First-principles data

CHGNet 0.3.0 (machine-learned potential) run on L12 PdCu3 in Pm-3m (remark: without LO-TO splitting) finished: highest phonon wavenumber at q = 0 (without LO–TO splitting) = 191 cm⁻¹